Computed values

Crystal & Symmetry & Functional & Result \\
\hline
Mn-Sn compound MnSn$_{2}$ & I4/mcm, No. 140 & DFT (r2SCAN) & root-mean-square displacement of Mn along one axis at 0 K 0.046 Å; root-mean-square displacement of Sn along one axis at 0 K 0.042 Å \\
LiAlB$_{2}$O$_{5}$ & C2/c, No. 15 & DFT (r2SCAN) & root-mean-square displacement of Li along one axis at 0 K 0.089 Å; root-mean-square displacement of Al along one axis at 0 K 0.047 Å; root-mean-square displacement of B along one axis at 0 K 0.056 Å; root-mean-square displacement of O along one axis at 0 K 0.062 Å \\
manganese chromium tin oxide MnCr$_{2}$SnO$_{6}$ & R3, No. 146 & r²SCAN+U & root-mean-square displacement of Mn along one axis at 0 K 0.042 Å; root-mean-square displacement of Cr along one axis at 0 K 0.035 Å; root-mean-square displacement of Sn along one axis at 0 K 0.030 Å; root-mean-square displacement of O along one axis at 0 K 0.051 Å \\
lanthanum bromide La$_{2}$Br$_{5}$ & P2$_{1}$/m, No. 11 & r²SCAN+rVV10 & root-mean-square displacement of La along one axis at 0 K 0.039 Å; root-mean-square displacement of Br along one axis at 0 K 0.048 Å \\
SrLa2ZrO6 & R3 & DFT (r2SCAN) & root-mean-square displacement of Sr along one axis at 0 K 0.039 Å; root-mean-square displacement of La along one axis at 0 K 0.034 Å; root-mean-square displacement of Zr along one axis at 0 K 0.034 Å; root-mean-square displacement of O along one axis at 0 K 0.060 Å \\
lead tin telluride PbSnTe$_{2}$ & R$\bar{3}$m, No. 166 & r²SCAN+rVV10 & root-mean-square displacement of Pb along one axis at 0 K 0.042 Å; root-mean-square displacement of Sn along one axis at 0 K 0.048 Å; root-mean-square displacement of Te along one axis at 0 K 0.042 Å \\
stannite Cu$_{2}$ZnGeTe$_{4}$ & - & r²SCAN+rVV10 & root-mean-square displacement of Cu along one axis at 0 K 0.051 Å; root-mean-square displacement of Zn along one axis at 0 K 0.050 Å; root-mean-square displacement of Ge along one axis at 0 K 0.043 Å; root-mean-square displacement of Te along one axis at 0 K 0.039 Å \\
Cu2GaCrO4 & P-3m1 & r²SCAN+U & root-mean-square displacement of Cu along one axis at 0 K 0.047 Å; root-mean-square displacement of Ga along one axis at 0 K 0.036 Å; root-mean-square displacement of Cr along one axis at 0 K 0.036 Å; root-mean-square displacement of O along one axis at 0 K 0.050 Å \\
Ca3Al2P4 & C2/c & DFT (r2SCAN) & root-mean-square displacement of Ca along one axis at 0 K 0.054 Å; root-mean-square displacement of Al along one axis at 0 K 0.051 Å; root-mean-square displacement of P along one axis at 0 K 0.051 Å \\
potassium zinc chromium fluoride KZnCrF$_{6}$ & P$\bar{3}$1c, No. 163 & r²SCAN+U & root-mean-square displacement of K along one axis at 0 K 0.062 Å; root-mean-square displacement of Zn along one axis at 0 K 0.046 Å; root-mean-square displacement of Cr along one axis at 0 K 0.043 Å; root-mean-square displacement of F along one axis at 0 K 0.067 Å \\
monoclinic FeGe & - & DFT (r2SCAN) & root-mean-square displacement of Fe along one axis at 0 K 0.042 Å; root-mean-square displacement of Ge along one axis at 0 K 0.042 Å \\
BiGeTe$_{3}$ & P$\bar{3}$1m, No. 162 & r²SCAN+rVV10 & root-mean-square displacement of Bi along one axis at 0 K 0.040 Å; root-mean-square displacement of Ge along one axis at 0 K 0.045 Å; root-mean-square displacement of Te along one axis at 0 K 0.043 Å \\